Calculated properties

bare Cu(111), reaction C12H28NSi* + H2O → SiMe2(nOct)(NMe2) + OH* at a full inhibitor layer of (dimethylamino)dimethyl(octyl)silane (bound by SiMe2(nOct)(NMe2) → SiC12H28N* + ½ H2; 1.3 per nm²), 1.48 nm² cell; r²SCAN+rVV10 (remark: this method missed its lab check on layers' densities and losses); reaction energy (from the separated reactants to the adsorbed products): -0.69 eV; reaction energy (from the separated reactants to the separated products): 1.01 eV; reaction energy (from the separated reactants to the separated products, with the surface annealed): 0.88 eV; desorption energy of the gaseous product: 1.70 eV
hydroxylated SiO2(101) in the α-cristobalite phase with 4.9 single (Q³) silanol sites per nm², reaction O-[C3H9Si]* + MoCl5 → O-MoCl4* + [C3H9Si]Cl at a full inhibitor layer of (dimethylamino)trimethylsilane (bound by SiMe3(NMe2) + H* → SiC3H9* + C2H7N; 2.5 per nm²), less one molecule per cell,, 1.63 nm² surface unit cell, gas-phase pressure of 10 Pa; transition-state theory on optB88-vdW//r²SCAN+rVV10 (remark: not checked against measurements; an unconfirmed saddle; with estimated vibrations); log10 of the rate constant of the reaction from the adsorbed state in s⁻¹ (400 °C): -9.0
W (110), bare, Mo(C6H6)2 adsorbed on a full inhibitor layer of aniline (bound by aniline → C6H6N* + ½ H2; 2.7 per nm²), 1.48 nm² surface unit cell, gas-phase pressure of 10 Pa; transition-state theory on r²SCAN+rVV10 (remark: not checked against measurements; a structure isn't fully relaxed; with estimated vibrations); log10 of the equilibrium fractional coverage by the intact molecule, ignoring reactions (250 °C): -5.6
amorphous Al2O3 with 7.2 OH/nm², reaction SiMe2Cl2 → SiMe2Cl* + Cl* (with one of the surface's OH pulled off it and onto the Si in the product's settled form, so that the unit has no bond to the surface; SiMe2Cl2 = dichlorodimethylsilane), 1.11 nm² supercell; r²SCAN+rVV10 (remark: one patch of a glass that a learned potential made; the slab has a lower form); Bader charge of the reacting Al atom at the transition state: 2.58 e; Bader charge of the reacting O atom at the transition state: -1.47 e; Bader charge of the reacting Si atom at the transition state: 2.94 e; Bader charge of the reacting Cl atom at the transition state: -0.78 e